Simulation summary

ZrCuAu2 (Pmmn) by DFT-r2SCAN → reflectance (450 nm) 46 %, reflectance (550 nm) 53 %, reflectance (633 nm) 55 %, reflectance (650 nm) 55 %
Ba2Zn2SnAs4 (No. 12) by r2SCAN+rVV10 → reflectance (450 nm) 45 %, reflectance (550 nm) 40 %, reflectance (633 nm) 43 %, reflectance (650 nm) 44 %